When C$_{18}$H$_{48}$GeSi$_{4}$ in R3, no. 146 is calculated with r2SCAN+rVV10, the bulk modulus is 10 GPa. When GaPO3S in P1 is calculated with r2SCAN meta-GGA, the bulk modulus is 29 GPa. When SrAg2InF8 in P-1 is calculated with r2SCAN meta-GGA, the bulk modulus is 61 GPa. When Ca$_{3}$Ga$_{4}$Mg$_{2}$ in C2/m, no. 12 is calculated with r2SCAN meta-GGA, the bulk modulus is 42 GPa. When MgSb2O2(PO4)2 in P1 is calculated with r2SCAN meta-GGA, the bulk modulus is 54 GPa. When ordered La$_{3}$GeTe$_{1.5}$Se$_{0.5}$ in C2/m, no. 12 is calculated with r2SCAN+rVV10, the bulk modulus is 62 GPa. When BaCuF$_{8}$Zn$_{2}$ in P$\bar{1}$, no. 2 is calculated with r2SCAN meta-GGA, the bulk modulus is 43 GPa. We ran r2SCAN meta-GGA on AlCu$_{3}$Zr$_{2}$ in P6$_{3}$/mmc, no. 194 and found that its bulk modulus is 128 GPa. We ran r2SCAN meta-GGA on tetragonal GdFe₂Ge₂ (gadolinium iron germanide) in I4/mmm and found that its bulk modulus is 112 GPa. We ran r2SCAN meta-GGA on Sc2MgNi2 in P4/mbm and found that its bulk modulus is 90 GPa. We ran r2SCAN meta-GGA on Ga$_{4}$Sc$_{2}$Sr in Immm, no. 71 and found that its bulk modulus is 64 GPa. When O$_{12}$Sc$_{2}$Se$_{4}$Zn in Pc, no. 7 is calculated with r2SCAN meta-GGA, the bulk modulus is 40 GPa.